Within r2SCAN meta-GGA, the (10-17) surface of Y4Ir3TaO14 (R-3m) is found to have a surface energy σ of 1.56 J/m². Within r2SCAN meta-GGA, the (103) face of Ac₄Ti₃O₁₂ (I4/mmm) is found to have a surface energy σ of 1.14 J/m². The (001) face of MoSb₂S (P2₁/m) was studied in r2SCAN meta-GGA, where its surface energy σ equals 0.39 J/m². The (001) surface of KHf4Nb2N9 (C2/m) was studied in r2SCAN meta-GGA (remark: may be polar), where its surface energy σ equals 0.72 J/m². Within r2SCAN meta-GGA, the (011̄2) face of ScReC₂ (R3m) is found to have a surface energy σ of 2.76 J/m². The (001) face of TiNiCu (I4mm) (no spin) was studied in r2SCAN meta-GGA, where its surface energy σ equals 2.41 J/m². Within r2SCAN meta-GGA, the (210) face of ScNi₄Ge₂ (P4₂/mnm) (no spin) is found to have a surface energy σ of 1.76 J/m². The (110) face of CsBaCaH₃S (I4mm) was studied in r2SCAN meta-GGA, where its surface energy σ equals 0.36 J/m². Within r2SCAN meta-GGA, the (20-21) surface of Mn2AlC (P63/mmc) is found to have a surface energy σ of 1.78 J/m². Within r2SCAN meta-GGA, the (111) surface of Be2BPN4 (I-42m) (remark: may be polar) is found to have a surface energy σ of 2.96 J/m². Within r2SCAN meta-GGA, the (112̄3) face of Ti₂MnCo₃ (R3̄m) is found to have a surface energy σ of 2.40 J/m². The (112̄2) face of Hf₅GaGe₃ (P6₃/mcm) was studied in r2SCAN meta-GGA, where its surface energy σ equals 1.72 J/m². The (100) face of ZrRhSb (Pnma) was studied in r2SCAN meta-GGA, where its surface energy σ equals 1.72 J/m². The (210) surface of Ti2MoHg (Fm-3m) was studied in r²SCAN+rVV10, where its surface energy σ equals 2.38 J/m². The (130) face of Ca₄InO (Cmcm) was studied in r²SCAN+rVV10, where its surface energy σ equals 0.77 J/m². Within r²SCAN+rVV10, the (101) face of K₈Ag₈Mg₈HfSn₇O₃₂ (P1) (remark: may be polar) is found to have a surface energy σ of 1.09 J/m². Within r2SCAN meta-GGA, the (101) surface of Sm4RhSn4 (Pnma) is found to have a surface energy σ of 1.04 J/m². Within r2SCAN meta-GGA, the (100) face of SmRu₂Si₂ (P2₁/m) is found to have a surface energy σ of 1.81 J/m². Within r2SCAN meta-GGA, the (100) surface of Tb5NiBi2 (Pnma) is found to have a surface energy σ of 0.96 J/m². Within r2SCAN meta-GGA, the (13-3) surface of Mg3Zn8SnTe12 (P1) is found to have a surface energy σ of 0.26 J/m². Within r²SCAN+rVV10, the (001) face of NaSn₆Ge₂₄MoTe₃₂ (Cm) is found to have a surface energy σ of 0.37 J/m². The (112̄0) face of InNbO₃ (R3m) was studied in r²SCAN+rVV10, where its surface energy σ equals 0.63 J/m². Within r2SCAN meta-GGA, the (010) surface of SrMgSi2O6 (C2/c) is found to have a surface energy σ of 1.00 J/m². Within r2SCAN meta-GGA, the (001) face of Co₉Ga₈Sb₂ (I4/mmm) is found to have a surface energy σ of 0.06 J/m². Within r²SCAN+rVV10, the (116) face of CsKAl₆O₄N₄ (I4̄2d) (remark: may be polar) is found to have a surface energy σ of 1.89 J/m². The (101̄2) face of Tl₄AlBr₃Cl₄ (P6₃) was studied in r²SCAN+rVV10, where its surface energy σ equals 0.22 J/m². Within r2SCAN meta-GGA, the (011̄5) face of HfTa₂C₂ (R3̄m) is found to have a surface energy σ of 2.30 J/m². Within r2SCAN meta-GGA, the (110) surface of SrZrW2N6 (C2/c) is found to have a surface energy σ of 1.04 J/m². Within r2SCAN meta-GGA, the (101) face of Hf₂Ni₂InSb (I4̄2d) (no spin) is found to have a surface energy σ of 2.02 J/m². The (101̄1) face of CaPbMg₇Si₇F₄₈ (R3) was studied in r2SCAN meta-GGA (remark: perhaps lowered by a distortion), where its surface energy σ equals 1.08 J/m². The (100) face of NiRuSbTe₃ (P2₁) was studied in r2SCAN meta-GGA, where its surface energy σ equals 0.62 J/m². The (210) face of CaYO(BO₃) (Pnma) was studied in r2SCAN meta-GGA, where its surface energy σ equals 0.74 J/m².